| formula | symmetry | functional | result |
|---|---|---|---|
| ErNi2B2C | I4/mmm | DFT (r2SCAN) | principal component of the electric field gradient at the nickel site 2.44 ×10²¹ V/m²; EFG asymmetry (Ni) 0.00; magnitude of C<sub>Q</sub>(Ni) 9.55 MHz; Ni NQR frequency ν<sub>NQR</sub> (highest line) 4.78 MHz; principal component of the electric field gradient at the boron site -1.30 ×10²¹ V/m²; EFG asymmetry (B) 0.00 |
| TiCoCu | I4mm | r2SCAN + SOC | orbital magnetic moment of titanium with spins along c -0.007 Bohr magnetons; orbital magnetic moment of cobalt with spins along c 0.047 Bohr magnetons; orbital contribution to the Ti magnetic moment with spins oriented along the a axis -0.008 Bohr magnetons; orbital contribution to the Co magnetic moment with spins oriented along the a axis 0.049 Bohr magnetons |
| Ag2Au8Sn | C2/m | DFT (r2SCAN) | average partial charge on silver by Bader partitioning 0.26 e; average partial charge on gold by Bader partitioning -0.18 e; average partial charge on tin by Bader partitioning 0.89 e |
| Y<sub>2</sub>Ag<sub>2</sub>Te<sub>3</sub>S | Cm | r2SCAN+rVV10 | principal component of the electric field gradient at the silver site 5.11 ×10²¹ V/m²; EFG asymmetry (Ag) 0.27; principal component of the electric field gradient at the sulfur site 4.62 ×10²¹ V/m²; EFG asymmetry (S) 0.37; magnitude of C<sub>Q</sub>(S) 7.76 MHz; S NQR frequency ν<sub>NQR</sub> (highest line) 3.97 MHz |
| Rb<sub>8</sub>Rh<sub>3</sub>O<sub>8</sub> | C2/m | hybrid DFT (HSE06) | calculated energy band gap 0.00 eV |
| C<sub>12</sub>H<sub>32</sub>CuLi<sub>2</sub>O<sub>18</sub> | P1 | r2SCAN+rVV10 | hull distance 178 meV atom⁻¹; atomization energy per atom 4.24 eV/atom; crystal density 1.75 g/cm^3 |
| lanthanum copper oxytelluride | P4/nmm | DFT (r2SCAN) | bulk modulus of elasticity 70.5 GPa |
| Ba<sub>3</sub>GaAlGe<sub>2</sub> | Imm2 | DFT (r2SCAN) | Al 3p orbital occupancy per atom 2.5; band center ε_3p − E<sub>F</sub> of occupied Al states -2.71 eV; Ge 4s orbital occupancy per atom 1.5; band center ε_4s − E<sub>F</sub> of occupied Ge states -8.06 eV; Ge 4p orbital occupancy per atom 3.7; band center ε_4p − E<sub>F</sub> of occupied Ge states -1.79 eV |
| KAg<sub>2</sub>InF<sub>6</sub> | P2<sub>1</sub>/c | DFT (r2SCAN) | hole effective mass along b 5.9 m0; hole eff. mass (10° from a) 9.8 m0 |
| LaMg<sub>2</sub>Ni<sub>2</sub> | I4/mmm | DFT (r2SCAN) | E<sub>f</sub> -0.17 eV/atom |
| ThAs | Pm-3m | DFT (r2SCAN) | Fermi-level density of states g(E<sub>F</sub>) in the presence of SOC 0.52 per eV per atom |
| Cs<sub>2</sub>Cu<sub>2</sub>HgCl<sub>6</sub> | C2/m | r2SCAN+rVV10 | conduction-band density-of-states effective mass 0.31 m0; effective DOS N<sub>c</sub> (T = 300 K) 4.3e+18 cm^-3; ΔE to next CB 3.60 eV; m<sub>h</sub>* 2.3 m0; hole DOS mass m<sub>dh</sub> 3.6 m0; VB effective density of states at 300 K 1.7e+20 cm^-3 |
| Ti3FeNi2 | Cmmm | DFT (r2SCAN) | largest magnetic moment from the spin density integrated over an atomic sphere 1.71 Bohr magnetons |
| Pu<sub>2</sub>Br<sub>4</sub>Cl | R-3m | r2SCAN+rVV10 | total magnetic moment per atom 1.57 Bohr magnetons per atom |
| K<sub>3</sub>La<sub>2</sub>NdTe<sub>6</sub> | C2/m | r2SCAN+rVV10 | m<sub>e</sub>* 0.55 m0 |
| CrMnIrSi | F-43m | DFT (r2SCAN) | L* (CIELAB colour) 75; a* -2; CIE b* 0.00; chroma (C*<sub>ab</sub>) 2 |
| EuY2F8 | Cm | DFT (r2SCAN) | m<sub>e</sub>* 0.95 m0 |
| C<sub>11</sub>H<sub>20</sub>AuClN<sub>2</sub> | C2/c | r2SCAN+rVV10 | m<sub>e</sub>* 14.00 m0 |
| Si<sub>2</sub>Se | Cmcm | r2SCAN+rVV10 | incompressibility 40 GPa |
| Tl | Im-3m | DFT (r2SCAN) | electronic DOS at the Fermi energy 0.44 per eV per atom |
| olivine Yb<sub>2</sub>ZnS<sub>4</sub> | - | DFT (r2SCAN) | total magnetic moment per atom 0.00 Bohr magnetons per atom |
| ZrGa2Al | P4/mmm | DFT (r2SCAN) | distance between the nearest gallium and aluminum atoms 2.87 Å; distance between the nearest zirconium and gallium atoms 2.87 Å |
| Ba<sub>2</sub>GeSb<sub>2</sub> | P2<sub>1</sub>/c | r2SCAN+rVV10 | average partial charge on barium by Bader partitioning 1.29 e; average partial charge on germanium by Bader partitioning -0.30 e; average partial charge on antimony by Bader partitioning -1.14 e |
| manganese iodate | P2<sub>1</sub> | DFT (r2SCAN) | spacing between the uppermost valence band and the next one of like spin 0.06 eV |
| Lu<sub>2</sub>Pt | Pnma | DFT (r2SCAN) | L* (CIELAB colour) 76; a* -3; CIE b* 5; chroma (C*<sub>ab</sub>) 6 |
| Nb<sub>2</sub>MoS<sub>6</sub> | C2/m | r2SCAN+rVV10 | reflection dip wavelength λ<sub>dip</sub> 420 nm; R at the reflectance dip 25 % |
| Sr<sub>2</sub>Pd<sub>3</sub>AgIn<sub>4</sub> | P-4m2 | DFT (r2SCAN) | crystal density 7.36 g/cm^3 |
| Mn2Ni3Ge | R-3m | DFT (r2SCAN) | ratio of absorption cross-section to particle volume for a small sphere suspended in water at wavelengths of 400 to 700 nm 15 μm²/μm³; ratio of absorption cross-section to particle volume for a small sphere suspended in water at wavelengths of 700 to 1350 nm 4.4 μm²/μm³ |
| V<sub>2</sub>Ga<sub>5</sub> | P4/mbm | DFT (r2SCAN) | bare intraband plasma frequency ħω_p 1.70 eV; lowest of the three principal unscreened plasma energies 1.19 eV; energy of the lowest-lying plasmon 15.27 eV; solar-weighted absorptance of an optically thick sample 43 %; visible transmittance T<sub>vis</sub> at a film thickness of 10 nm 16 %; spectral width of the hyperbolic regime 0.00 eV |
| Sr<sub>3</sub>Ni<sub>2</sub>Ga<sub>3</sub> | C2/m | DFT (r2SCAN) | distance between the nearest nickel and gallium atoms 2.35 Å; distance between the nearest strontium and nickel atoms 2.88 Å; distance between the nearest strontium and gallium atoms 3.35 Å |
| C<sub>6</sub>H<sub>5</sub>Br<sub>3</sub>Se | C2/c | r2SCAN+rVV10 | VB1–VB2 splitting 0.08 eV |
| YRh<sub>2</sub>Ga | P4/mmm | DFT (r2SCAN) | real permittivity ε′ at 633 nm 4.0; absorptive part ε<sub>2</sub> of the complex permittivity for 633 nm light 21 |